α-cristobalite SiO2(101) surface with 4.9 single silanol groups per nm², adsorbed product of the step O-H* + SbBr3 → O-SbBr2* + HBr, surface coverage 0.61 nm⁻² | r2SCAN on r2SCAN+rVV10 geometries (remark: the product may have lower forms) | shift of the vacuum level by the adsorbate (relative to the adsorbate-free surface): 0.09 eV
the gas-phase reaction ZnCpMe → ZnMe + Cp | a collision-limit estimate on ωB97M-V//PBE0-D3(BJ) (remark: not checked against measurements; unsure, as CCSD(T) disagrees) | log10 of an upper bound on the high-pressure rate constant in s⁻¹ (200 °C): -14.3 | log10 of an upper bound on the high-pressure rate constant in s⁻¹ (300 °C): -8.5 | log10 of an upper bound on the high-pressure rate constant in s⁻¹ (400 °C): -4.3